Computed values

Compound, Symmetry, Theory, Result
LaVO2(IO3)4·H2O, P21, r2SCAN + SOC, valence spin splitting 0.00 meV; conduction spin splitting 6 meV
Cd4O5Pb, I4/m, r2SCAN + SOC, valence spin splitting 0.00 meV; valence spin splitting coefficient α 0.00 eV Å; conduction spin splitting 0.00 meV; conduction spin splitting coefficient α 0.00 eV Å
AlC3NH8Cl2, P-1, r2SCAN + SOC, valence spin splitting 0.00 meV; valence spin splitting coefficient α 0.00 eV Å; conduction spin splitting 0.00 meV; conduction spin splitting coefficient α 0.00 eV Å
C6H13NO4, P2/c, r2SCAN + SOC, valence spin splitting 0.00 meV; valence spin splitting coefficient α 0.00 eV Å; conduction spin splitting 0.00 meV; conduction spin splitting coefficient α 0.00 eV Å
O8Pd3Sr2, C2/m, r2SCAN + SOC, valence spin splitting 0.00 meV; valence spin splitting coefficient α 0.00 eV Å; conduction spin splitting 0.00 meV; conduction spin splitting coefficient α 0.00 eV Å
Br6Cs5Tl, C2/m, r2SCAN + SOC, valence spin splitting 0.00 meV; valence spin splitting coefficient α 0.00 eV Å; conduction spin splitting 0.00 meV; conduction spin splitting coefficient α 0.00 eV Å
CdHf3O8Rb2, R3m, r2SCAN + SOC, valence spin splitting 0.00 meV; conduction spin splitting 0.00 meV
Rb2Au2SeS, Amm2, r2SCAN + SOC, valence spin splitting 0.00 meV; conduction spin splitting 1 meV
Bi2GaLiRb2, Ibam, r2SCAN + SOC, valence spin splitting 0.00 meV; valence spin splitting coefficient α 0.00 eV Å; conduction spin splitting 0.00 meV; conduction spin splitting coefficient α 0.00 eV Å
C5H6Br2N2O2, Pnma, r2SCAN + SOC, valence spin splitting 0.00 meV; valence spin splitting coefficient α 0.00 eV Å; conduction spin splitting 0.00 meV; conduction spin splitting coefficient α 0.00 eV Å
BaAg2SiSe3S, P1, r2SCAN + SOC, valence spin splitting 0.00 meV; conduction spin splitting 0.00 meV; conduction spin splitting coefficient α 0.07 eV Å
SSb2Te2, Pnma, r2SCAN + SOC, valence spin splitting 0.00 meV; valence spin splitting coefficient α 0.00 eV Å; conduction spin splitting 0.00 meV; conduction spin splitting coefficient α 0.00 eV Å
O7SnTi3, P21/m, r2SCAN + SOC, valence spin splitting 0.00 meV; valence spin splitting coefficient α 0.00 eV Å; conduction spin splitting 0.00 meV; conduction spin splitting coefficient α 0.00 eV Å
Y4N2S3, C2/c, r2SCAN + SOC, valence spin splitting 0.00 meV; valence spin splitting coefficient α 0.00 eV Å; conduction spin splitting 0.00 meV; conduction spin splitting coefficient α 0.00 eV Å
Rb2TiTeO6, R3, r2SCAN + SOC, valence spin splitting 0.00 meV; conduction spin splitting 0.00 meV
AuK3Na2P2, P63/mmc, r2SCAN + SOC, valence spin splitting 0.00 meV; valence spin splitting coefficient α 0.00 eV Å; conduction spin splitting 0.00 meV; conduction spin splitting coefficient α 0.00 eV Å